First-principles data

r2SCAN+rVV10 run on CrAl15Sb12As4 (R3m, No. 160) finished: theoretical band-gap energy = 0.29 eV
r2SCAN meta-GGA run on MgF2 (Pbca, No. 61), (121) face finished: IP = 8.92 eV